First-principles data

r2SCAN predicts that Cu5 Ge2 (Cmcm) has a shear modulus of 25.5 GPa, a Young's modulus of 71.7 GPa, a Poisson ratio of 0.41, a density of 8.29 g/cm³, a hydrostatic bulk modulus of 125 GPa and a universal anisotropy index of 1.9.
r2SCAN predicts that Sc3Zr3CuTe2 (P-62m) has a shear modulus of 65.0 GPa, a Young's modulus of 161 GPa, a Poisson ratio of 0.24, a density of 6.30 g/cm³, a hydrostatic bulk modulus of 101 GPa and a universal anisotropy index of 0.12.
r2SCAN+rVV10 predicts that C14H10O4N2 (P-1) has a shear modulus of 13.7 GPa, a Young's modulus of 35.2 GPa, a Poisson ratio of 0.29, a density of 1.62 g/cm³, a hydrostatic bulk modulus of 14.5 GPa and a universal anisotropy index of 26.
r2SCAN gives Al1 Ca1 Ir2 Zr1 (I$\bar{4}$m2) a shear modulus of 34.2 GPa, a Young's modulus of 94.1 GPa, a Poisson ratio of 0.38, a density of 8.92 g/cm³, a hydrostatic bulk modulus of 125 GPa and a universal anisotropy index of 0.94.